Simulation summary

Ru at the Σ11 (113)[1-10] symmetric tilt grain boundary in fcc Cu, 1.18 solute atoms per nm² by RPBE (remark: the same calculation in r2SCAN missed its lab check; the solute's site lies off the boundary plane) => segregation energy at the most stable site, relative to the most stable site in bulk Cu (negative = bound) 0.03 eV